Crystal & Symmetry & Functional & Remark & ΔH$_{f}$ [eV per atom] \\
\hline
SnNbS$_{4}$ & Pmmn, #59 & HSE06+D3(BJ) & doubtful: it includes the strain energy of another functional's geometry & -0.63 \\